HSE06 run on Si vacancy near the interface of nitrided SiO2 on Si0.75Ge0.25(110) strained to Si, 2.7 Å from interface 1 on the Si₀.₇₅Ge₀.₂₅ side, at a site with 2 Ge and 2 Si nearest neighbours (remark: one site in one model; a nearby site is lower; a lower state of another sort isn't counted; the defect moves or rebonds away from this site; includes a wider rearrangement of the stack; its rebonding leaves an atom further out short of a bond; not converged with the cell's size; this method missed its lab check; includes rebonding) finished: vertical CTL from q = +1 to q = 0 with respect to the Si₀.₇₅Ge₀.₂₅ VBM = 0.67 eV, relaxation energy after the vertical transition from charge +1 to 0 = 0.57 eV, mass-weighted structural difference between the equilibrium geometries in charge states +1 and 0 = 4.4 amu^½ Å